compound	case	theory	remark	O K-edge XANES onset energy at σ = 0.25 Mb [eV]	E$_{centroid}$ (O K-edge XAS, 528–548 eV) [eV]	position of the 1st of 2 absorption peaks at the O K edge [eV]	hν at the 2nd of 2 O K-edge absorption maxima [eV]
non-crystalline In–Ga–Zn oxide with [In]:[Ga]:[Zn] = 2:1:3	O atom (neighbours Zn at 1.97 Å (which has 4 O), In at 2.03 Å (5 O), In at 2.13 Å (6 O)), pristine structure from quench run 6, 1 eV line broadening, absolute energy scale set by the measured peak of ZnO	r2SCAN with half a core hole	such values missed their lab check; a learned potential made the glass	531.05	538.45	534.0	539.5